Simulation summary

r²SCAN+rVV10 run on bare AlN(10-10), surface N atom (bonded to 3 Al, and to Si of the adsorbate; 0.2 Å above the adsorbate-free surface's top heavy atom) beside reacted SiMe2(NMe2)2 (split into C4H12NSi (on Al and N) and C2H6N (on Al)), coverage 1.08 per nm² (remark: other products may be lower) finished: smallest bonded N–Al distance = 1.94 Å, longest N–Al bond = 1.96 Å, d(N–Si_ads) = 1.76 Å